Calculated properties

compound; symmetry; system; functional; remark; result; expt.
Y2ZnAl; Fm-3m; Ga substituting for Zn, 1 in 8; DFT-HSE06; -; density of states within about 0.4 eV of the Fermi energy 0.454 states/eV per atom; -
ZrPd₅As; P4/mmm; neutral Zr self-interstitial (Zrᵢ), 28-atom supercell; DFT-r2SCAN; -; largest displacement magnitude among host-lattice atoms 0.119 Å; -
BaBi₅ (100); Immm; d_slab = 10.1 Å; DFT-HSE06; doubtful; density of states within about 0.2 eV of the Fermi energy 0.432 states/eV per atom; -
Pt₅Cu₇; P3m1; -; DFT-PBEsol; -; formation energy -0.09 eV per atom; -
L21 ScNi₂Ga (110); -; d_slab = 8.4 Å; DFT-HSE06; -; density of states within about 0.2 eV of the Fermi energy 0.488 states/eV per atom; -
Rh2ZnSn4; R-3m; (10-11) surface, 7.4 Å film; HSE12s; -; work function Φ 4.45 eV; -
TiS₃; P2₁/m; Y atom occupying a Ti lattice site (YTi), 1 in every 8 substituted; rVV10; -; "calculated largest Eg near the Fermi energy 0.470 eV; calculated energy gap between occupied and unoccupied states 0.000 eV"; undoped TiS3 (P21/m): band gap 1.3 eV
alpha-Sr₂CrO₄ (001); -; d_slab = 6.3 Å; DFT-r2SCAN; -; "density of states within about 0.2 eV of the Fermi energy 0.506 states/eV per atom; spin polarisation near the Fermi level 100 %; maximum local spin moment 1.965 μ_B"; -
Zr3PdAl3Ge2; P31m; Zn substituting for Ge, 1 in 6; MS2; -; density of states within about 0.4 eV of the Fermi energy 0.627 states/eV per atom; -
TaW₄N₅; Cm; -; DFT-HSE06; -; density of states within about 0.4 eV of the Fermi energy 0.371 states/eV per atom; -
CuFeCo4Se8; I-4m2; neutral Se vacancy (next to 3 Co and 1 Cu), 28-atom cell; DFT-r2SCAN; not the ground state; "average outward displacement of the defect's nearest neighbors 0.206 Å; largest displacement magnitude among host-lattice atoms 0.463 Å"; -
SrCa₂In₂Ge; Cmcm; -; DFT-PBEsol; -; formation energy -0.52 eV per atom; -